crystal, system, functional, remark, result
low-density non-crystalline InGaZnO4 (mass density 5.24 g/cm³), O atom (of those within 4 Å) whose 1s level changes most at an O vacancy (charge 0), r2SCAN meta-GGA, such values missed their lab check; a learned potential made the glass; some sites aren't minima in HSE06; some sites include a lasting rearrangement of the glass, "average absolute ¹⁷O quadrupole coupling constant C_Q for 32 sites 4.06 MHz; unsigned ¹⁷O QCC (C_Q), min. over 32 sites 1.10 MHz; largest absolute ¹⁷O quadrupole coupling constant C_Q among 32 sites 6.16 MHz; site-to-site variation in the absolute ¹⁷O quadrupole coupling constant C_Q (1σ, 32 sites) 1.50 MHz; 4-site mean of the magnitude of C_Q = eQV_zz/h for O-17 bound to 1 Ga and 2 Zn 5.43 MHz; 3-site mean of the magnitude of C_Q = eQV_zz/h for O-17 bound to 1 Ga and 3 Zn 2.39 MHz"
a-InGaZnO (In:Ga:Zn = 2:1:2), O atom (of those within 4 Å) whose 1s level changes most at an O vacancy holding one H (charge -1; with two electrons trapped on metals), LAK on r²SCAN geometries, such values missed their lab check; a learned potential made the glass; most sites may ionize in a larger cell; some sites aren't minima in HSE06; some sites include a lasting rearrangement of the glass; most sites are probably less stable than at charge +1, "average absolute ¹⁷O quadrupole coupling constant C_Q for 10 sites 3.71 MHz; unsigned ¹⁷O QCC (C_Q), min. over 10 sites 1.81 MHz; largest absolute ¹⁷O quadrupole coupling constant C_Q among 10 sites 5.95 MHz; site-to-site variation in the absolute ¹⁷O quadrupole coupling constant C_Q (1σ, 10 sites) 1.18 MHz"
a-InGaZnO (In:Ga:Zn = 10:1:1), O atom (of those within 4 Å) whose 1s level changes most at an O vacancy holding two H (charge 0), LAK on r²SCAN geometries, such values missed their lab check; a learned potential made the glass, "average absolute ¹⁷O quadrupole coupling constant C_Q for 4 sites 3.27 MHz; unsigned ¹⁷O QCC (C_Q), min. over 4 sites 1.74 MHz; largest absolute ¹⁷O quadrupole coupling constant C_Q among 4 sites 5.78 MHz; site-to-site variation in the absolute ¹⁷O quadrupole coupling constant C_Q (1σ, 4 sites) 1.89 MHz"
amorphous indium-gallium oxide (1:2 In:Ga), O atom (of those within 4 Å) whose 1s level changes most at an O vacancy (charge 0), HSE06 on r²SCAN geometries, such values missed their lab check; a learned potential made the glass; some sites include a lasting rearrangement of the glass, "average absolute ¹⁷O quadrupole coupling constant C_Q for 9 sites 4.92 MHz; unsigned ¹⁷O QCC (C_Q), min. over 9 sites 2.83 MHz; largest absolute ¹⁷O quadrupole coupling constant C_Q among 9 sites 6.18 MHz; site-to-site variation in the absolute ¹⁷O quadrupole coupling constant C_Q (1σ, 9 sites) 1.10 MHz; 3-site mean of the magnitude of C_Q = eQV_zz/h for O-17 bound to 2 In and 1 Ga 5.02 MHz; 3-site mean of the magnitude of C_Q = eQV_zz/h for O-17 bound to 1 In and 2 Ga 4.76 MHz"
amorphous Ga2O3, O atom (of those within 4 Å) whose 1s level changes most at an O vacancy holding one H (charge +1), LAK on r²SCAN geometries, such values missed their lab check; a learned potential made the glass; some sites include a lasting rearrangement of the glass, "average absolute ¹⁷O quadrupole coupling constant C_Q for 12 sites 5.49 MHz; unsigned ¹⁷O QCC (C_Q), min. over 12 sites 4.08 MHz; largest absolute ¹⁷O quadrupole coupling constant C_Q among 12 sites 7.01 MHz; site-to-site variation in the absolute ¹⁷O quadrupole coupling constant C_Q (1σ, 12 sites) 0.93 MHz"
amorphous gallium-zinc oxide (1:2 Ga:Zn), O atom (of those within 4 Å) whose 1s level changes most at interstitial H (charge -1), LAK on r²SCAN geometries, such values missed their lab check; a learned potential made the glass; some sites include a lasting rearrangement of the glass; most sites probably have a lower form, "average absolute ¹⁷O quadrupole coupling constant C_Q for 8 sites 4.28 MHz; unsigned ¹⁷O QCC (C_Q), min. over 8 sites 1.23 MHz; largest absolute ¹⁷O quadrupole coupling constant C_Q among 8 sites 6.05 MHz; site-to-site variation in the absolute ¹⁷O quadrupole coupling constant C_Q (1σ, 8 sites) 1.89 MHz"
amorphous indium-zinc oxide (5:1 In:Zn), O atom (of those within 4 Å) whose 1s level changes most at interstitial H (charge -1), HSE06 on r²SCAN geometries, such values missed their lab check; a learned potential made the glass; some sites include a lasting rearrangement of the glass; most sites probably have a lower form, "average absolute ¹⁷O quadrupole coupling constant C_Q for 8 sites 3.35 MHz; unsigned ¹⁷O QCC (C_Q), min. over 8 sites 1.84 MHz; largest absolute ¹⁷O quadrupole coupling constant C_Q among 8 sites 5.93 MHz; site-to-site variation in the absolute ¹⁷O quadrupole coupling constant C_Q (1σ, 8 sites) 1.51 MHz; size of the quadrupole coupling C_Q of ¹⁷O (mean over the 3 sites where it's bonded to 3 In) 4.69 MHz; 3-site mean of the magnitude of C_Q = eQV_zz/h for O-17 bound to 3 In and 1 Zn 2.78 MHz"
amorphous indium-zinc oxide (1:1 In:Zn), O atom (of those within 4 Å) whose 1s level changes most at an O vacancy (charge 0), HSE06 on r²SCAN geometries, such values missed their lab check; a learned potential made the glass; some sites may ionize in a larger cell; some sites aren't minima in HSE06; some sites include a lasting rearrangement of the glass, "average absolute ¹⁷O quadrupole coupling constant C_Q for 15 sites 2.65 MHz; unsigned ¹⁷O QCC (C_Q), min. over 15 sites 1.26 MHz; largest absolute ¹⁷O quadrupole coupling constant C_Q among 15 sites 3.80 MHz; site-to-site variation in the absolute ¹⁷O quadrupole coupling constant C_Q (1σ, 15 sites) 0.79 MHz; 5-site mean of the magnitude of C_Q = eQV_zz/h for O-17 bound to 2 In and 2 Zn 2.92 MHz; 5-site mean of the magnitude of C_Q = eQV_zz/h for O-17 bound to 1 In and 3 Zn 2.11 MHz"
a-InGaZnO (In:Ga:Zn = 2:1:1), O atom (of those within 4 Å) whose 1s level changes most at an O vacancy (charge 0), r2SCAN meta-GGA, such values missed their lab check; a learned potential made the glass; some sites may ionize in a larger cell; some sites include a lasting rearrangement of the glass, 4-site mean of the magnitude of C_Q = eQV_zz/h for O-17 bound to 2 In and 1 Zn 4.48 MHz
a-InGaZnO (In:Ga:Zn = 2:1:3), O atom (of those within 4 Å) whose 1s level changes most at an O vacancy holding one H (charge +1), LAK on r²SCAN geometries, such values missed their lab check; a learned potential made the glass, "average absolute ¹⁷O quadrupole coupling constant C_Q for 6 sites 3.37 MHz; unsigned ¹⁷O QCC (C_Q), min. over 6 sites 0.80 MHz; largest absolute ¹⁷O quadrupole coupling constant C_Q among 6 sites 5.25 MHz; site-to-site variation in the absolute ¹⁷O quadrupole coupling constant C_Q (1σ, 6 sites) 1.71 MHz"
a-InGaZnO (In:Ga:Zn = 1:1:4), hydroxyl's O at an O vacancy holding two H (charge +2), LAK on r²SCAN geometries, such values missed their lab check; a learned potential made the glass, "average absolute ¹⁷O quadrupole coupling constant C_Q for 4 sites 5.92 MHz; unsigned ¹⁷O QCC (C_Q), min. over 4 sites 5.73 MHz; largest absolute ¹⁷O quadrupole coupling constant C_Q among 4 sites 6.14 MHz; site-to-site variation in the absolute ¹⁷O quadrupole coupling constant C_Q (1σ, 4 sites) 0.18 MHz"
a-InGaZnO (In:Ga:Zn = 4:1:1), hydroxyl's O at an O vacancy holding two H (charge +2), r2SCAN meta-GGA, such values missed their lab check; a learned potential made the glass; some sites include a lasting rearrangement of the glass, "average absolute ¹⁷O quadrupole coupling constant C_Q for 4 sites 5.14 MHz; unsigned ¹⁷O QCC (C_Q), min. over 4 sites 3.26 MHz; largest absolute ¹⁷O quadrupole coupling constant C_Q among 4 sites 6.13 MHz; site-to-site variation in the absolute ¹⁷O quadrupole coupling constant C_Q (1σ, 4 sites) 1.28 MHz"
amorphous indium-zinc oxide (2:1 In:Zn), hydroxyl's O at interstitial H (charge +1), LAK on r²SCAN geometries, such values missed their lab check; a learned potential made the glass; some sites include a lasting rearrangement of the glass, "average absolute ¹⁷O quadrupole coupling constant C_Q for 8 sites 5.22 MHz; unsigned ¹⁷O QCC (C_Q), min. over 8 sites 3.82 MHz; largest absolute ¹⁷O quadrupole coupling constant C_Q among 8 sites 5.85 MHz; site-to-site variation in the absolute ¹⁷O quadrupole coupling constant C_Q (1σ, 8 sites) 0.73 MHz"
a-InGaZnO (In:Ga:Zn = 3:1:1), O atom (of those within 4 Å) whose 1s level changes most at an O vacancy holding two H (charge 0), LAK on r²SCAN geometries, such values missed their lab check; a learned potential made the glass, "average absolute ¹⁷O quadrupole coupling constant C_Q for 4 sites 3.95 MHz; unsigned ¹⁷O QCC (C_Q), min. over 4 sites 2.62 MHz; largest absolute ¹⁷O quadrupole coupling constant C_Q among 4 sites 5.36 MHz; site-to-site variation in the absolute ¹⁷O quadrupole coupling constant C_Q (1σ, 4 sites) 1.38 MHz"
a-InGaZnO (In:Ga:Zn = 4:2:3), O atom (of those within 4 Å) whose 1s level changes most at an O vacancy holding one H (charge +1), r2SCAN meta-GGA, such values missed their lab check; a learned potential made the glass; some sites include a lasting rearrangement of the glass, "average absolute ¹⁷O quadrupole coupling constant C_Q for 18 sites 3.42 MHz; unsigned ¹⁷O QCC (C_Q), min. over 18 sites 1.69 MHz; largest absolute ¹⁷O quadrupole coupling constant C_Q among 18 sites 6.38 MHz; site-to-site variation in the absolute ¹⁷O quadrupole coupling constant C_Q (1σ, 18 sites) 1.51 MHz"
amorphous gallium-zinc oxide (2:1 Ga:Zn), O atom (of those within 4 Å) whose 1s level changes most at interstitial H (charge -1), HSE06 on r²SCAN geometries, such values missed their lab check; a learned potential made the glass; most sites include a lasting rearrangement of the glass; most sites probably have a lower form, "average absolute ¹⁷O quadrupole coupling constant C_Q for 6 sites 4.43 MHz; unsigned ¹⁷O QCC (C_Q), min. over 6 sites 3.06 MHz; largest absolute ¹⁷O quadrupole coupling constant C_Q among 6 sites 5.38 MHz; site-to-site variation in the absolute ¹⁷O quadrupole coupling constant C_Q (1σ, 6 sites) 1.06 MHz"
amorphous gallium-zinc oxide (1:5 Ga:Zn), O atom (of those within 4 Å) whose 1s level changes most at an O vacancy (charge 0), HSE06 on r²SCAN geometries, such values missed their lab check; a learned potential made the glass, "average absolute ¹⁷O quadrupole coupling constant C_Q for 8 sites 3.67 MHz; unsigned ¹⁷O QCC (C_Q), min. over 8 sites 2.15 MHz; largest absolute ¹⁷O quadrupole coupling constant C_Q among 8 sites 4.74 MHz; site-to-site variation in the absolute ¹⁷O quadrupole coupling constant C_Q (1σ, 8 sites) 0.80 MHz"
a-InGaZnO (In:Ga:Zn = 5:1:6), hydroxyl's O at interstitial H (charge -1; with two electrons trapped on metals), r2SCAN meta-GGA, such values missed their lab check; a learned potential made the glass; most sites may ionize in a larger cell; some sites aren't minima in HSE06; most sites include a lasting rearrangement of the glass; most sites are probably less stable than at charge +1, "average absolute ¹⁷O quadrupole coupling constant C_Q for 16 sites 5.22 MHz; unsigned ¹⁷O QCC (C_Q), min. over 16 sites 2.79 MHz; largest absolute ¹⁷O quadrupole coupling constant C_Q among 16 sites 6.66 MHz; site-to-site variation in the absolute ¹⁷O quadrupole coupling constant C_Q (1σ, 16 sites) 1.14 MHz; 4-site mean of the magnitude of C_Q = eQV_zz/h for O-17 bound to 2 In and 1 Zn 5.13 MHz; 5-site mean of the magnitude of C_Q = eQV_zz/h for O-17 bound to 1 In and 1 Zn 5.44 MHz"
amorphous In-Ga oxide (In:Ga = 3:1), O atom (of those within 4 Å) whose 1s level changes most at an O vacancy (charge +2), r2SCAN meta-GGA, such values missed their lab check; a learned potential made the glass; some sites include a lasting rearrangement of the glass, size of the quadrupole coupling C_Q of ¹⁷O (mean over the 4 sites where it's bonded to 4 In) 3.07 MHz
amorphous In2O3, O atom (of those within 4 Å) whose 1s level changes most at an O vacancy (charge +2), LAK on r²SCAN geometries, such values missed their lab check; a learned potential made the glass; some sites aren't minima in HSE06; some sites include a lasting rearrangement of the glass, "average absolute ¹⁷O quadrupole coupling constant C_Q for 16 sites 3.13 MHz; unsigned ¹⁷O QCC (C_Q), min. over 16 sites 1.39 MHz; largest absolute ¹⁷O quadrupole coupling constant C_Q among 16 sites 5.74 MHz; site-to-site variation in the absolute ¹⁷O quadrupole coupling constant C_Q (1σ, 16 sites) 1.37 MHz; size of the quadrupole coupling C_Q of ¹⁷O (mean over the 9 sites where it's bonded to 3 In) 3.96 MHz; size of the quadrupole coupling C_Q of ¹⁷O (mean over the 7 sites where it's bonded to 4 In) 2.07 MHz"
a-InGaZnO (In:Ga:Zn = 1:3:2), O atom (of those within 4 Å) whose 1s level changes most at an O vacancy holding one H (charge -1; with two electrons trapped on metals), LAK on r²SCAN geometries, such values missed their lab check; a learned potential made the glass; some sites may ionize in a larger cell; some sites aren't minima in HSE06; some sites include a lasting rearrangement of the glass; most sites are probably less stable than at charge +1, "average absolute ¹⁷O quadrupole coupling constant C_Q for 17 sites 3.85 MHz; unsigned ¹⁷O QCC (C_Q), min. over 17 sites 2.07 MHz; largest absolute ¹⁷O quadrupole coupling constant C_Q among 17 sites 5.94 MHz; site-to-site variation in the absolute ¹⁷O quadrupole coupling constant C_Q (1σ, 17 sites) 1.05 MHz"
amorphous In-Ga-Zn oxide (In:Ga:Zn = 1:1:2), hydroxyl's O at interstitial H (charge +1), HSE06 on r²SCAN geometries, such values missed their lab check; a learned potential made the glass; some sites include a lasting rearrangement of the glass, "average absolute ¹⁷O quadrupole coupling constant C_Q for 23 sites 5.71 MHz; unsigned ¹⁷O QCC (C_Q), min. over 23 sites 2.65 MHz; largest absolute ¹⁷O quadrupole coupling constant C_Q among 23 sites 7.83 MHz; site-to-site variation in the absolute ¹⁷O quadrupole coupling constant C_Q (1σ, 23 sites) 1.24 MHz; 4-site mean of the magnitude of C_Q = eQV_zz/h for O-17 bound to 1 Ga and 1 Zn 6.18 MHz; 5-site mean of the magnitude of C_Q = eQV_zz/h for O-17 bound to 2 In and 1 Zn 5.27 MHz"
a-InGaZnO (In:Ga:Zn = 2:2:1), hydroxyl's O at interstitial H (charge +1), r2SCAN meta-GGA, such values missed their lab check; a learned potential made the glass; some sites include a lasting rearrangement of the glass, "3-site mean of the magnitude of C_Q = eQV_zz/h for O-17 bound to 2 In and 1 Ga 5.73 MHz; 4-site mean of the magnitude of C_Q = eQV_zz/h for O-17 bound to 2 In and 1 Zn 5.41 MHz; size of the quadrupole coupling C_Q of ¹⁷O (mean over the 3 sites where it's bonded to 3 In) 4.26 MHz; 5-site mean of the magnitude of C_Q = eQV_zz/h for O-17 bound to 1 In and 1 Ga 5.55 MHz; size of the quadrupole coupling C_Q of ¹⁷O (mean over the 4 sites where it's bonded to 1 In, 1 Ga and 1 Zn) 5.62 MHz; 3-site mean of the magnitude of C_Q = eQV_zz/h for O-17 bound to 1 In and 1 Zn 6.14 MHz"
amorphous In-Ga oxide (In:Ga = 1:5), O atom (of those within 4 Å) whose 1s level changes most at an O vacancy (charge 0), r2SCAN meta-GGA, such values missed their lab check; a learned potential made the glass; some sites include a lasting rearrangement of the glass, "average absolute ¹⁷O quadrupole coupling constant C_Q for 8 sites 5.00 MHz; unsigned ¹⁷O QCC (C_Q), min. over 8 sites 3.07 MHz; largest absolute ¹⁷O quadrupole coupling constant C_Q among 8 sites 6.51 MHz; site-to-site variation in the absolute ¹⁷O quadrupole coupling constant C_Q (1σ, 8 sites) 1.00 MHz; size of the quadrupole coupling C_Q of ¹⁷O (mean over the 4 sites where it's bonded to 3 Ga) 5.27 MHz; 3-site mean of the magnitude of C_Q = eQV_zz/h for O-17 bound to 1 In and 2 Ga 5.28 MHz"
amorphous Ga-Zn oxide (Ga:Zn = 1:1), O atom (of those within 4 Å) whose 1s level changes most at an O vacancy holding one H (charge +1), LAK on r²SCAN geometries, such values missed their lab check; a learned potential made the glass; some sites include a lasting rearrangement of the glass, "average absolute ¹⁷O quadrupole coupling constant C_Q for 6 sites 4.00 MHz; unsigned ¹⁷O QCC (C_Q), min. over 6 sites 2.55 MHz; largest absolute ¹⁷O quadrupole coupling constant C_Q among 6 sites 5.50 MHz; site-to-site variation in the absolute ¹⁷O quadrupole coupling constant C_Q (1σ, 6 sites) 1.19 MHz"
a-InGaZnO (In:Ga:Zn = 1:3:6), hydroxyl's O at interstitial H (charge -1; with two electrons trapped on metals), r2SCAN meta-GGA, such values missed their lab check; a learned potential made the glass; some sites may ionize in a larger cell; some sites include a lasting rearrangement of the glass; most sites are probably less stable than at charge +1, "average absolute ¹⁷O quadrupole coupling constant C_Q for 16 sites 5.43 MHz; unsigned ¹⁷O QCC (C_Q), min. over 16 sites 3.92 MHz; largest absolute ¹⁷O quadrupole coupling constant C_Q among 16 sites 7.43 MHz; site-to-site variation in the absolute ¹⁷O quadrupole coupling constant C_Q (1σ, 16 sites) 0.99 MHz; 6-site mean of the magnitude of C_Q = eQV_zz/h for O-17 bound to 1 Ga and 2 Zn 4.98 MHz; size of the quadrupole coupling C_Q of ¹⁷O (mean over the 3 sites where it's bonded to 2 Zn) 5.57 MHz"
amorphous indium-zinc oxide (1:5 In:Zn), O atom (of those within 4 Å) whose 1s level changes most at an O vacancy holding one H (charge -1; with two electrons trapped on metals), r2SCAN meta-GGA, such values missed their lab check; a learned potential made the glass; most sites may ionize in a larger cell; most sites are probably less stable than at charge +1, "average absolute ¹⁷O quadrupole coupling constant C_Q for 5 sites 2.01 MHz; unsigned ¹⁷O QCC (C_Q), min. over 5 sites 0.97 MHz; largest absolute ¹⁷O quadrupole coupling constant C_Q among 5 sites 3.34 MHz; site-to-site variation in the absolute ¹⁷O quadrupole coupling constant C_Q (1σ, 5 sites) 0.91 MHz"
amorphous In-Zn oxide (In:Zn = 1:2), O atom (of those within 4 Å) whose 1s level changes most at an O vacancy holding one H (charge -1; with two electrons trapped on metals), LAK on r²SCAN geometries, such values missed their lab check; a learned potential made the glass; most sites may ionize in a larger cell; most sites are probably less stable than at charge +1, "average absolute ¹⁷O quadrupole coupling constant C_Q for 4 sites 2.86 MHz; unsigned ¹⁷O QCC (C_Q), min. over 4 sites 1.38 MHz; largest absolute ¹⁷O quadrupole coupling constant C_Q among 4 sites 4.64 MHz; site-to-site variation in the absolute ¹⁷O quadrupole coupling constant C_Q (1σ, 4 sites) 1.36 MHz"